DFT results

## VRh₃(110)/cubic ZrO₂(110) interface
r2SCAN+rVV10 results
smallest cross-interface atomic separation: 1.85 Å
interfacial dipole energy: 1.50 eV

## Fm-3m Ag(100) on Cmce LaOS(110), fit 3
r2SCAN+rVV10 results
remark: this method failed a lab check: work of separation
work of separation (WoS): 0.771 J m-2

## LiI(100)/hexagonal MoTe₂(0001) interface
r2SCAN+rVV10 results
work of separation (WoS): 0.231 J m-2
smallest cross-interface atomic separation: 4.03 Å
interfacial dipole energy: -0.0530 eV

## P63/mcm Y5Ge3(0001) on P-3m1 CaMg2Bi2(0001)
r2SCAN+rVV10 with HSE06 band edges results
remark: this method failed a lab check: a barrier's change between two metals on one substrate
electron injection barrier: 0.0156 eV

## Ga₂AsP(100) [zincblende (110)]/AlAs(110) interface
r2SCAN+rVV10 results
work of separation (WoS): 2.00 J m-2
smallest cross-interface atomic separation: 2.38 Å
interfacial dipole energy: 0.124 eV

## AlTi₄N₃ (P6₃/mmc)
r²SCAN results
formation energy per atom: -1.64 eV atom⁻¹

## Ta₂Si(211)/LaTe(100) interface
r2SCAN+rVV10 results
work of separation (WoS): 1.81 J m-2
smallest cross-interface atomic separation: 2.82 Å
contact potential difference Φ(Ta₂Si) − Φ(LaTe): 1.71 eV

## Mo–Si(001) interface
r2SCAN with HSE06 band edges results
remark: this method failed a lab check: a barrier's change between two nitrides or other such compounds on Si or Ge
electron injection barrier: 0.439 eV
hole injection barrier: 0.680 eV
observed: Mo on Si: Schottky barrier for electrons = 0.68 eV (single crystal, (111) face, n-type, I-V), Schottky barrier for holes = 0.42 eV (300 K)

## Si0.75Ge0.25/Si0.53125Ge0.46875 on Si(001)
HSE06 with spin–orbit coupling results
electron barrier from Si₀.₇₅Ge₀.₂₅ into Si₀.₅₃₁₂₅Ge₀.₄₆₈₇₅: 0.0877 eV
hole barrier from Si₀.₇₅Ge₀.₂₅ into Si₀.₅₃₁₂₅Ge₀.₄₆₈₇₅: -0.224 eV
theoretical bandgap of Si₀.₇₅Ge₀.₂₅: 0.935 eV
theoretical bandgap of Si₀.₅₃₁₂₅Ge₀.₄₆₈₇₅: 0.799 eV

## junction between Ge and ZnMgSe (Zn fraction 0.875), pseudomorphic on Ge(110)
HSE06 with spin–orbit coupling results
remark: this method failed a lab check: barrier for electrons
electron barrier from Ge into Zn₀.₈₇₅Mg₀.₁₂₅Se: 0.0599 eV

## K₂Te(111) covered by Al(111)
r2SCAN+rVV10 with HSE06 band edges results
remark: this method failed a lab check: a barrier's change between two metals on one substrate
electron injection barrier: 1.14 eV
hole injection barrier: 1.64 eV

## TlBiTe₂(0001)/WSe₂(0001) interface
r2SCAN+rVV10 results
work of separation (WoS): 0.244 J m-2
smallest cross-interface atomic separation: 3.35 Å
interfacial dipole energy: -0.167 eV